First-principles data

1. hexagonal gallium(III) nitride, interstitial H atom adjacent to a P-for-N substitution, defect charge of -1: r2SCAN net atomic charge from Bader analysis for one Ga atom 0.3 Å from the center of the defect 1.46 e, net atomic charge from Bader analysis for one N atom 2.0 Å from the center of the defect -1.60 e, N Bader charge averaged over 2 atoms located 2.1 Å from the center of the defect -1.61 e, Ga Bader charge averaged over 3 atoms located 3.1 Å from the center of the defect 1.62 e, Ga Bader charge averaged over 2 atoms located 3.4 Å from the center of the defect 1.42 e, net atomic charge from Bader analysis for one Ga atom 3.5 Å from the center of the defect 1.44 e
2. InGaZnO4 (amorphous, bare surface), surface Ga atom (bonded to H and 3 O; 1.9 Å below the adsorbate-free surface's top heavy atom) beside reacted SiH(NMe2)3 (split into C6H18N3Si (on O and Zn) and H (on Ga)), surface coverage 0.86 nm⁻²: r2SCAN on r2SCAN+rVV10 geometries (remark: one small patch, and a learned potential made the glass; other products may be lower) initial-state Bader charge of Ga (no core hole) 1.59 e, net Bader charge of the core-ionized gallium atom, core-hole charge included 1.97 e